First-principles data

* CdF<sub>2</sub>I<sub>2</sub>K<sub>2</sub> (I4/mmm): self-consistent phonons (a learned potential corrected by PBEsol, on DFT's structure as the potential relaxed it when warm) volume at 300 K by SCPH in a potential corrected to PBEsol 27.44 Å³ per atom, anharmonicity σ at 300 K by SCPH as relaxed by a learned potential corrected to PBEsol 0.45
* Pt<sub>3</sub>Y<sub>7</sub> (P6<sub>3</sub>mc): DFT (PBEsol) spin polarisation of the current, negative for the minority spin 1 %
* BeClI (Pna2<sub>1</sub>): hybrid DFT (HSE06) calculated least direct gap 5.94 eV
* Tl5Se3 (I4/mcm): DFT (r2SCAN) volume 28.7 Å³/atom
* BiCl<sub>4</sub>Na (I4<sub>1</sub>/a): DFT (r2SCAN) formation energy -1.42 eV/atom
* BC<sub>7</sub>Rb (P-6m2): DFT (r2SCAN) formation energy -0.13 eV/atom
* Ir<sub>6</sub>NiRh (Fm-3m): DFT (r2SCAN) volume 13.8 Å³/atom
* AgCl<sub>2</sub>Cs (Cmcm): DFT (r2SCAN) electronic permittivity 3.10, lowest optical vibration 32 cm⁻¹, highest vibration at Γ, with the longitudinal shift 214 cm⁻¹, frequency of Ag in step with its own copies 78 cm⁻¹